Calculated properties

ScZnInO4 [R3m, rhombohedral], neutral Cu in an interstitial position, 28-atom host supercell, chemical potentials taken from the elemental phases; optB88-vdW (remark: doubtful: it includes the strain energy of another functional's geometry); formation energy 3.10 eV
chalcopyrite AgGaS2 [I-42d, tetragonal], neutral Ga vacancy, 32-atom host supercell, chemical potentials taken from the elemental phases; MACE-MPA-0+D3(BJ) (machine-learned potential); formation energy 4.24 eV
WMoO6 [P4mm], neutral Mo-on-W antisite, 32-atom cell, from the pure elements; GGA-PBE; formation energy 0.82 eV
Sn3SSe2 [P-3m1, trigonal], neutral Sn-on-S antisite defect, 24-atom host supercell, chemical potentials taken from the elemental phases; rev-vdW-DF2 (remark: doubtful: it includes the strain energy of another functional's geometry); formation energy 2.25 eV